Calculated properties

Q: What does r²SCAN give for silicon-site chromium (Cr_Si) in Ni2SiO4 (nickel orthosilicate) (Fd-3m, cubic) (1/4 substitution)?
A: The calculated widest DOS gap near the Fermi level EF is 1.261 eV and the calculated occupied-unoccupied gap is 1.261 eV.